Computed values

rhombohedral barium titanium oxide; GW (G0W0@LDA); calculated Eg^dir: 4.295 eV [experiment: BaTiO3 (P4mm): smallest direct gap 3.05 eV (298 K, optical absorption)]